Computed values

With MACE-MPA-0 (machine-learned potential), we obtain for Cu7Mo6 in No. 166 (ε_biax = +1% in the (0001) plane) a cell volume per atom of 13.6 Å^3/atom. With GGA-PBEsol, we obtain for MoHfCN in No. 156 (ε_biax = -2% in the (0001) plane) a cell volume per atom of 10.6 Å^3/atom.